DFT results

We ran PBE+D3(BJ) on Mo2Se3Te (P3m1) (-0.5% biaxial strain in the (0001) plane) and found that its length of lattice vector a is 3.315 Å, its lattice parameter c is 12.99 Å, its mass density is 7.475 g/cm3, its nearest-neighbor distance averaged over all atoms is 2.559 Å, its shortest bond length from Se to its first coordination sphere is 2.524 Å and its first-shell Se bond distance (max.) is 2.537 Å.